Simulation summary

compound	space group	case	functional	remark	A_iso(¹⁷⁷Hf) [MHz]	dipolar ¹⁷⁷Hf hyperfine coupling constant T (A∥ = a_iso + 2T) [MHz]
monoclinic HfO2	P2_1/c, No. 14	Mo interstitial, charge +2, spin 1, about Ci symmetry, nucleus: Hf with 7 O at 2.03 to 2.23 Å, 3.83 Å from the atom with the most spin, mean of 2 alike	PBEsol on HSE06 geometries	hardly checked against measurements for such a metal; the ground state is unsure; the isotropic part lacks core polarization	7.78	0.48